[DFT (PBEsol)] Mg4In8Sb3As (Cm): mean distance from Sb to its 7 nearest neighbours = 3.082 Å, mean distance from As to its 7 nearest neighbours = 2.868 Å